| Formula | Symmetry | System | Method | Remark | Result |
|---|---|---|---|---|---|
| Ti3CoNi4Si4 | Pm, monoclinic | - | r2SCAN meta-GGA | - | formation energy -0.71 eV/atom |
| YInAl2N4 | Pmmm | at 2.5 GPa | GGA-PBEsol | - | lattice constant a 3.169 Å; lattice constant b 4.508 Å; lattice constant c 6.245 Å; density 5.838 g/cm³; mean distance to the nearest neighbour 2.213 Å; shortest distance from Al to its first shell of neighbours 2.208 Å |
| Sr2TiN2Br2 | I4/mmm, tetragonal | at 10 gigapascals | LDA (VWN) | - | calculated band gap 0.15 eV |
| ordered Ge0.125Si0.875 | Amm2, orthorhombic | biaxial ε∥ = -1%, (100) plane | GFN1-xTB (tight binding) | doubtful: the gap is so narrow that the bands may be inverted | mean electron effective mass 0.29 m_e |